gallium nitride (GaN), Ga-site In next to Ga-site Cd, charge 0, spin 1/2, about Cs symmetry, nucleus: Ga with 4 N at 1.93 to 1.95 Å, 1.94 Å from the atom with the most spin
functional: DD-PBE0 on HSE06 geometries
C_Q(⁶⁹Ga): 11.5 MHz
Voronoi atomic spin population ρ: -0.007 electrons